Computed values

- amorphous indium-zinc oxide (1:5 In:Zn), Zn atom (bonded to 4 O; 3.61 Å from the defect) at an O vacancy holding one H (charge +1; as H on metal; the missing O was bonded to 1 In and 3 Zn; nearest metals Zn at 2.0 Å, Zn at 2.2 Å, In at 2.6 Å, Zn at 2.7 Å and Zn at 3.2 Å): DFT (r2SCAN) (remark: not checked against measurements; a learned potential made the glass; without the cell's charged background, about 0.2 eV higher per unit of positive charge; with the core hole its sign may differ) initial-state Zn 1s core-level shift (CLS) from the mean Zn binding energy in the defect-free film -0.16 eV, initial-state Zn 1s core-level shift (CLS) from the same atom's binding energy in the pristine structure 0.15 eV